compound & symmetry & case & method & result \\
\hline
Pb2SeTe & R-3m & - & PET-MAD-S 1.6 (machine-learned potential) & lowest optical phonon at the zone centre (negative if imaginary) 34.85 cm⁻¹ \\
Al$_2$NP & P3m1, trigonal & - & PET-OMat-S (machine-learned potential) & lowest optical phonon at the zone centre (negative if imaginary) 149.5 cm⁻¹ \\
Ge$_3$Si$_3$N$_8$ & R3, rhombohedral & - & GGA-PBEsol & lowest optical phonon at the zone centre (negative if imaginary) 171.4 cm⁻¹; mean electronic relative permittivity 5.175; long-wavelength refractive index (mean over directions) 2.275; birefringence (extraordinary less ordinary index) 0.011 \\
SiGe & Ama2, orthorhombic & -0.8% uniaxial strain along [100] & Tersoff (force field) & lowest optical phonon at the zone centre (negative if imaginary) 126.0 cm⁻¹ \\